Calculations on w-GaN with 2.08% P on the anion sublattice (variable-cell relaxation to zero stress, Ga₄₈PN₄₇ supercell) with r2SCAN+rVV10 yield an effective coordination number of Ga of 4.0, a mean bond length around Ga of 1.950 Å, an effective coordination number of N of 4.0, a mean bond length around N of 1.948 Å, an effective coordination number of P of 4.0 and a mean bond length around P of 2.203 Å.
Calculations on Ga/V co-substituted Pca2₁ ZrO₂ (Ga on 3.12% of cation sites, V on 3.12% of cation sites) (zero external stress, random alloy modelled by one Zr₃₀GaVO₆₄ SQS) with r2SCAN+rVV10 yield an effective coordination number of Ga of 5.0, a mean bond length around Ga of 1.990 Å, an effective coordination number of Zr of 6.5, a mean bond length around Zr of 2.137 Å, an effective coordination number of V of 4.8 and a mean bond length around V of 1.841 Å.
Calculations on layered hexagonal (held flat) GaN with Ca on 16.7% of the cation sites and Zr on 16.7% of the cation sites (clamped to the wurtzite phase's (0001) plane at 0% biaxial strain, one quasi-random Ga32Ca8Zr8N48 cell) with r2SCAN+rVV10 yield an effective coordination number of Ga of 3.2, a mean bond length around Ga of 1.892 Å, an effective coordination number of Ca of 4.2, a mean bond length around Ca of 2.252 Å, an effective coordination number of Zr of 4.2 and a mean bond length around Zr of 2.081 Å.
Calculations on Zn and W co-doped wurtzite GaN (37.5% and 12.5% of cation sites, respectively) (zero external stress, random alloy modelled by one Ga₂₄Zn₁₈W₆N₄₈ SQS) with r2SCAN+rVV10 yield an effective coordination number of Ga of 3.7, a mean bond length around Ga of 1.935 Å, an effective coordination number of Zn of 3.6, a mean bond length around Zn of 2.004 Å, an effective coordination number of W of 3.9 and a mean bond length around W of 1.877 Å.
With r2SCAN+rVV10, we obtain for planar-constrained hexagonal h-GaN with 8.33% of the cations replaced by Be and 8.33% by Sn (zero external stress, random alloy modelled by one Ga₄₀Be₄Sn₄N₄₈ SQS) an effective coordination number of Ga of 3.5, a mean bond length around Ga of 1.931 Å, an effective coordination number of Be of 3.0, a mean bond length around Be of 1.742 Å, an effective coordination number of Sn of 4.1 and a mean bond length around Sn of 2.044 Å.
With r2SCAN+rVV10, we obtain for Ga-substituted polar orthorhombic ZrO₂ with Ga on 12.5% of cation sites and 3.12% of the O sites vacant to compensate it (Zr₂₈Ga₄O₆₂ SQS supercell, one configuration, matched to the polar phase's (111) plane at +2% biaxial strain, own lowest-energy orientation) (remark: the best-oriented polar phase is strongly distorted) an effective coordination number of Ga of 4.9, a mean bond length around Ga of 1.947 Å, an effective coordination number of Zr of 6.2, a mean bond length around Zr of 2.133 Å, an effective coordination number of O of 3.1 and a mean bond length around O of 2.107 Å.
With r2SCAN+rVV10, we obtain for cubic rocksalt (B1) GaN with 8.33% iron substitution on the cation sublattice (zero external stress, random alloy modelled by one Ga₄₄Fe₄N₄₈ SQS) (remark: an electronic state is unsure) an effective coordination number of Ga of 6.0, a mean bond length around Ga of 2.105 Å, an effective coordination number of Fe of 6.0, a mean bond length around Fe of 2.133 Å, an effective coordination number of N of 6.0 and a mean bond length around N of 2.107 Å.